DFT results

Nb3WPt2Al6 in R3m / revTPSS (remark: doubtful: it includes the strain energy of another functional's geometry) / alloy formation enthalpy from the R3̄m parent compounds W₂PtAl₃ and Nb₂PtAl₃: -16.51 meV atom⁻¹
rhombohedral NbW₃Pt₂Al₆ in #160 / revTPSS (remark: doubtful: it includes the strain energy of another functional's geometry) / alloy formation enthalpy from the R3̄m parent compounds W₂PtAl₃ and Nb₂PtAl₃: -16.40 meV atom⁻¹